Computed values

We ran r²SCAN+rVV10 on BaTe (100) with a MgGeP2 (100) overlayer and found that its work of separation per unit area is 0.45 J/m^2, its shortest interatomic distance across the interface is 2.55 Å and its interface dipole is 1.82 eV.

When Pt(001) on TiSi2(111) (C54 structure) is calculated with r²SCAN+rVV10 (remark: this method failed its lab check), the interface separation energy is 4.68 J/m^2, the min(W_sep, 2γ_metal) is 4.68 J/m^2 and the contact angle is 29 deg.

When P63/mmc C(0001) on P4/mmm TiAl(101) is calculated with r²SCAN+rVV10, the work of separation per unit area is 0.51 J/m^2, the shortest interatomic distance across the interface is 2.27 Å and the work function difference (C minus TiAl) is -0.15 eV.

When P-6m2 MoP(10-10) on Fm-3m Rb2PbCl6(100) is calculated with r²SCAN+rVV10 (remark: this method failed a lab check: work of separation), the work of separation per unit area is 0.22 J/m^2.

We ran r²SCAN+rVV10 on AlAs (110) with a CaAg (001) overlayer (remark: this method failed a lab check: work of separation) and found that its work of separation per unit area is 1.44 J/m^2.

When SiGe (110) with a NbAs2 (001) overlayer is calculated with r²SCAN+rVV10 (remark: this method failed a lab check: work of separation), the work of separation per unit area is 2.64 J/m^2.

We ran r²SCAN on the GaSb (110)/Ni3Si interface and found that its interfacial energy per unit area (γ_int) is 0.97 J/m^2.

When amorphous Y0.8Al0.2O1.5 on GaN is calculated with r²SCAN (remark: a learned potential made the glass), the volumetric mass density of the gate dielectric is 4.629 g/cm^3 and the ε_∞ of the gate dielectric is 3.567.

We ran r²SCAN+rVV10 on P-6m2 WC(11-20) on Pbcn Mo2C(010) and found that its work of separation per unit area is 5.51 J/m^2, its shortest interatomic distance across the interface is 2.02 Å and its work function difference (WC minus Mo2C) is 0.44 eV.

We ran r²SCAN with hybrid band edges on an a-Zn0.8Hf0.2O1.2/GaN gate stack (remark: a learned potential made the glass; this method failed a lab check: barrier for electrons) and found that its conduction band offset (Zn0.8Hf0.2O1.2 relative to GaN) is -0.004 eV.

We ran r²SCAN with HSE06 band edges on the Si (111)/Gd5Si3 interface, with segregated B (remark: this method failed its lab check; 4f levels left out) and found that its Φ_Bn is 0.24 eV and its Φ_Bp is 0.88 eV.

When an a-Zr0.7P0.3O1.84N0.2/4H-SiC gate stack is calculated with r²SCAN with hybrid band edges (remark: a learned potential made the glass), the valence band offset (barrier for holes) is 1.692 eV.

We ran r²SCAN with HSE06 band edges on NbB on Ge(110) (remark: this method failed its lab check) and found that its Φ_Bn is 0.37 eV and its Φ_Bp is 0.28 eV.

When Ba2BiSbO6 (0001) with a cubic ZrO2 (111) overlayer is calculated with r²SCAN+rVV10, the work of separation per unit area is 0.29 J/m^2, the shortest interatomic distance across the interface is 2.96 Å and the interface dipole is -0.04 eV.

We ran r²SCAN+rVV10 on the GaN (10−10)/Ta (110) interface (remark: this method failed its lab check) and found that its interface separation energy is 3.40 J/m^2, its min(W_sep, 2γ_metal) is 3.40 J/m^2 and its contact angle is 79 deg.

We ran r²SCAN with HSE06 band edges on the AlGaN2 (0001)/ZrZn2 interface (remark: this method failed its lab check) and found that its Φ_Bn is 1.46 eV and its Φ_Bp is 2.73 eV.

When PbFI/MoTe2 bilayer is calculated with r²SCAN+rVV10 with HSE06 band edges, the conduction band discontinuity ΔE_c (positive if higher in PbFI) is -0.522 eV.

We ran r²SCAN+rVV10 with HSE06 band edges on Pnma Fe3C(010) on R-3c Al2O3(01-12) (remark: this method failed a lab check: a barrier's change between two metals on one substrate) and found that its Φ_Bn is 4.30 eV and its Φ_Bp is 3.89 eV.

We ran r²SCAN+rVV10 with HSE06 band edges on BaMg2As2 (0001) grown on SbI3 (0001) and found that its valence band discontinuity ΔE_v (positive if higher in BaMg2As2) is 2.12 eV and its conduction band discontinuity ΔE_c (positive if higher in BaMg2As2) is 1.51 eV.

When a BaxCa1−xZrO3 (x = 0.5)/SrHfO3 heterostructure (substrate: KTaO3(001)) is calculated with a dielectric-dependent hybrid + SOC (remark: this method failed a lab check: barrier for electrons), the conduction band discontinuity ΔE_c (positive if higher in SrHfO3) is 0.872 eV.

When Nb2O5 (100) grown on TiS3 (001) is calculated with r²SCAN+rVV10 with HSE06 band edges, the valence band discontinuity ΔE_v (positive if higher in Nb2O5) is -2.19 eV and the conduction band discontinuity ΔE_c (positive if higher in Nb2O5) is 0.83 eV.

When the AlGaN2 (000-1)/PtGe2 interface is calculated with r²SCAN with HSE06 band edges (remark: this method failed its lab check), the Φ_Bn is 2.60 eV and the Φ_Bp is 1.58 eV.

When PdAs2 (100) with a Ru2B3 (10-11) overlayer is calculated with r²SCAN+rVV10, the work of separation per unit area is 2.49 J/m^2, the shortest interatomic distance across the interface is 2.19 Å and the work function difference (Ru2B3 minus PdAs2) is 0.22 eV.

We ran r²SCAN with HSE06 band edges on the 6H-SiC (0001)/TiNi2Ga interface (remark: this method failed its lab check) and found that its Φ_Bn is 0.68 eV and its Φ_Bp is 2.23 eV.